rhombohedral GeBi₂S₂Te₂ in R3̄m
functional: LDA
electronic DOS in a window of about ±0.2 eV centered on the Fermi energy: 0.067 states/eV per atom